Crystal & Space group & System & Method & Remark & Magnetization M [Bohr magnetons per atom] \\
\hline
fluorite americium(IV) oxide & - & - & PBEsol+U & - & 1.67 \\
Mo₄Rh₈Co₃Ni & Cm & biaxially strained by +2% in the (010) plane & DFT (PBEsol) & - & 0.12 \\
MoNi₃ & R3̄m & same cell size and shape as MoPd₃ & DFT (r2SCAN) & doubtful: two programs disagree under PBEsol & 0.55 \\
MnFe₃Co & I4mm & - & DFT (PBEsol) & - & 2.05 \\